First-principles data

With RPBE//rev-vdW-DF2, we obtain for the reaction Mo(CH3NCH2)* → Mo* + CH3NCH2* on Si-terminated hexagonal MoSi2(10-11) (remark: this method puts whole depositions too far uphill) a ΔE_rxn (species adsorbed separately) of 0.48 eV. With harmonic transition-state theory on rev-vdW-DF2, we obtain for the reaction Rh(EtCp)(CO)2* + O* → Rh(cyclo[C(CHCH3)CHCHCHCH])(CO)2* + OH* on Rh(111) (remark: this method missed its lab check on barriers; the barrier may be too low, as DFT didn't follow the whole path) a log10 of the forward reaction rate per site in s⁻¹ at unit coverages and 200 °C of 4.5, a log10 of the forward reaction rate per site in s⁻¹ at unit coverages and 300 °C of 6.0 and a log10 of the forward reaction rate per site in s⁻¹ at unit coverages and 400 °C of 7.1. Calculations on inward diffusion of O at the Ru/Si-terminated CsCl-type RuSi(110) surface (the most weakly bound atom of an adsorbed layer of 5.5 O atoms/nm² (4 per cell), with the others left on the surface, from its most stable site on the surface to that 2.15 to 4.3 Å deep) with r²SCAN+rVV10 on rescaled rev-vdW-DF2 geometries (remark: not checked against measurements; the layer reconstructs the surface, and other reconstructions may be lower) yield an overall barrier height excluding zero-point energy of 4.30 eV. With HSE06 on r²SCAN geometries, we obtain for an O atom (bonded to 2 In, 1 Ga and 1 Zn; 2.72 Å from the defect) at an O vacancy holding one H (charge +1; as H on metal; the missing O was bonded to 3 In and 1 Zn; nearest metals In at 2.1 Å, In at 2.3 Å, Zn at 2.3 Å, In at 2.4 Å and Zn at 3.2 Å) in a-In–Ga–Zn–O with cation ratio In:Ga:Zn = 4:2:3 (remark: such values missed their lab check; a learned potential made the glass) a C_Q (e²qQ/h) of ¹⁷O of 2.14 MHz. With PBE0-D3(BJ)//ωB97X-D3(BJ), we obtain for NO2⁻ formation through loss of neutral OH in DEA to gaseous HNO3 (parent molecule: nitric acid) (remark: not checked against measurements) a thermodynamic threshold (T = 0 K) of 0.05 eV. Calculations on the reaction HfCl4 → HfCl3* + Cl* at a full inhibitor layer of butylamine (bound by BuNH2 → C4H10N* + ½ H2; 6.1 per nm²) on clean Cu(111) surface (supercell area 1.48 nm², p_gas = 10 Pa) with transition-state theory on optB88-vdW//r²SCAN+rVV10 (remark: not checked against measurements; a product has no bond to the surface, and might desorb; an inhibitor lifts off the surface, over an unknown barrier; from a constrained structure, not a true saddle; includes a rearrangement of the surface; the inhibitors move aside, over an unknown barrier; with estimated vibrations) yield a log10 kr (reverse reaction, kr in s⁻¹) at 250 °C of 0.6. With rev-vdW-DF2 on r²SCAN+rVV10 geometries, we obtain for the reaction Ta-O + NH3 → Ta-NH2 + H-O of one molecule with one Ta-O bond in glassy Ta2O5 (local geometry of one site selected for a low transition state: Ta–O 2.04 Å, Ta–O–Ta 159°, 6 O nearest neighbours at the attacked Ta, 2 Ta at the leaving O) (remark: barely checked against measurements; a learned potential made the glass; other bonds change too; probably about 0.2 eV too low, to judge by coupled cluster on molecules; the search is unsure in glasses with a metal; the attacked bond doesn't fully break; includes a lasting rearrangement of the glass; a higher saddle may lie on the way) an ETS (vs. free gas + empty glass) of 0.17 eV. Calculations on missing O atom near the interface of amorphous Al2O3 with amorphous In3GaZn2O8 (z = 1.1 Å into a-In3GaZn2O8 (z = 0 at interface 1), bonding neighbors: 1 Ga, 1 In, 1 Zn, EF = 0 at the a-In3GaZn2O8 VBM, O2 molecules as chemical potential reference) with HISS (remark: one site in one model; includes a wider rearrangement of the stack; not converged with the cell's size; not checked against measurements) yield a defect formation energy in charge state +1 of 0.60 eV and a defect formation energy in charge state 0 of 3.93 eV. With HSE06 + Boltzmann transport with a constant relaxation time, we obtain for Lu2Au2In (#127) (r²SCAN geometry) (remark: the same calculation in r2SCAN missed its lab check on Hall coefficients for a constant mean free path; so anisotropic that a polycrystal's value can lie far from the mean) a normal Hall coefficient at 295 K (low field along a, negative for n-type conduction) of 1.03 ×10⁻¹⁰ m³/C, an initial slope dρ_H/dB of the ordinary Hall resistivity at 295 K for B ∥ c (negative if electron-like) of -1.91 ×10⁻¹⁰ m³/C and an orientation-averaged normal Hall coefficient at 295 K (low field, negative for n-type conduction) of 0.052 ×10⁻¹⁰ m³/C. With r²SCAN+rVV10, we obtain for a surface Pt atom (bonded to 9 Pt, and to C and Mo of the adsorbate; 0.1 Å above the adsorbate-free surface's top heavy atom) beside the adsorbed product of the step Mo(CO)6 → Mo(CO)5* + CO* on clean Pt(111) surface (areal coverage of 0.94 per square nanometer) (remark: the program warned about the relaxation's electronic state; the product may have lower forms) a Pt-Pt bond length (min) of 2.68 Å, a d_max(Pt–Pt) of 3.12 Å, a distance from surface Pt to the bonded C atom of the adsorbate of 2.14 Å and a distance from surface Pt to the bonded Mo atom of the adsorbate of 2.65 Å. Calculations on a metal-ferroelectric-metal stack of (111)-oriented Pca2_1 Hf0.5Zr0.5O2 and Rh(111) electrodes at zero bias (8-cation-plane slab with ordered cations, fcc Rh epitaxially strained to the slab, atomically abrupt contacts, no domain walls, zero of polarization at cubic fluorite) with r²SCAN+rVV10 (remark: not checked against measurements) yield a polarization along the film normal for the mid-film structure at zero electric field, with respect to cubic fluorite of 33.1 μC cm⁻², an electric displacement D at the film center of 33.3 μC cm⁻², an out-of-plane strain ε33 at the film's midplane (reference: bulk at the same in-plane lattice) of 0.0 % and a mean out-of-plane polar cation–anion displacement δz in the bulk crystal of 0.17 Å. With PBEsol on r²SCAN+rVV10 geometries, we obtain for Fe in place of Ti paired with a vacancy of O at the head-to-tail 90° domain wall on (101) in tetragonal PbTiO3 (charge +1, defect at (0.5, 0.5, 0.5) and (1, 0.5, 0.5) of the non-polar parent's cell, one defect per 89 Å² of wall) (remark: not checked against measurements; the periodic cell distorts the wall's potential step; uncorrected for its images' field, which can attract the wall) a domain-wall binding energy of the defect (positive = bound) of 0.014 eV and a magnitude of the energy change of the defect from one domain to the other of 0.427 eV.